DFT results

formula & functional & result \\
\hline
oxygen on Mo(110) at -2% strain & r²SCAN (VASP, free layers: 4, k points: 12, layers: 7) & O adatom adsorption energy (1/4 ML) -4.35 eV; incremental adsorption energy of O from 1/4 to 1/2 ML coverage -4.00 eV; adsorption energy of oxygen on increasing the coverage from 1/2 to 1 ML -3.36 eV \\
oxygen on a +1% strained cobalt (0001) surface with a layer of nickel just beneath the top atomic layer & the mean of r²SCAN and BEEF-vdW & O adatom adsorption energy (1/4 ML) -2.77 eV; incremental adsorption energy of O from 1/4 to 1/2 ML coverage -1.75 eV; adsorption energy of oxygen on increasing the coverage from 1/2 to 1 ML -1.17 eV; ΔΦ at 1/4 ML 0.49 eV; vertical vibrational frequency of oxygen at a coverage of 1/4 monolayer 477 cm-1; surface–subsurface layer swap energy with adsorbed O 0.11 eV per atom \\
oxygen on a -3% strained iridium (111) surface with a layer of rhodium just beneath the top atomic layer & r²SCAN (VASP, cutoff ev: 700, free layers: 2, k points: 12, layers: 4) & O adatom adsorption energy (1/4 ML) -1.51 eV \\
O$_{ads}$ on Rh(111) covered with one monolayer of Co & the mean of r²SCAN and BEEF-vdW & O adatom adsorption energy (1/4 ML) -2.75 eV; vertical vibrational frequency of oxygen at a coverage of 1/4 monolayer 437 cm-1; surface–subsurface layer swap energy with adsorbed O 0.31 eV per atom \\
oxygen on Ir(111) at +1% strain & BEEF-vdW (VASP, free layers: 2, k points: 12, layers: 4) & O adatom adsorption energy (1/4 ML) -1.54 eV; ΔΦ at 1/4 ML 0.22 eV \\
O adsorbed on monolayer Pd on Ir/Rh(111) under +1% strain & RPA (VASP, free layers: 2, layers: 4) & O adatom adsorption energy (1/4 ML) -1.19 eV \\
O/Ti(0001) (ε = +1%) & BEEF-vdW (VASP) & O adatom adsorption energy (1/4 ML) -5.78 eV; ΔΦ at 1/4 ML -0.04 eV \\
oxygen on a monolayer of Tc on Ir(111) & r²SCAN (VASP, free layers: 2, k points: 12, layers: 4) & O adatom adsorption energy (1/4 ML) -3.90 eV; incremental adsorption energy of O from 1/4 to 1/2 ML coverage -3.58 eV; adsorption energy of oxygen on increasing the coverage from 1/2 to 1 ML -3.18 eV \\
oxygen on a monolayer of Re on Tc on Re(0001) & the mean of r²SCAN and BEEF-vdW & O adatom adsorption energy (1/4 ML) -3.55 eV; vertical vibrational frequency of oxygen at a coverage of 1/4 monolayer 531 cm-1; surface–subsurface layer swap energy with adsorbed O -0.20 eV per atom \\
O/Pd(111) & the mean of r²SCAN and BEEF-vdW & O adatom adsorption energy (1/4 ML) -1.40 eV; incremental adsorption energy of O from 1/4 to 1/2 ML coverage -0.63 eV; adsorption energy of oxygen on increasing the coverage from 1/2 to 1 ML 0.65 eV; vertical vibrational frequency of oxygen at a coverage of 1/4 monolayer 450 cm-1; surface–subsurface layer swap energy with adsorbed O 0.00 eV per atom \\
O adsorbed on monolayer Tc on Pd(111) under +2% strain & BEEF-vdW (VASP, free layers: 2, k points: 12, layers: 4) & O adatom adsorption energy (1/4 ML) -3.95 eV \\
oxygen on a monolayer of Mo on W on Mo(110) at +1.6% strain & the mean of r²SCAN and BEEF-vdW & O adatom adsorption energy (1/4 ML) -4.31 eV; vertical vibrational frequency of oxygen at a coverage of 1/4 monolayer 476 cm-1; surface–subsurface layer swap energy with adsorbed O 0.12 eV per atom \\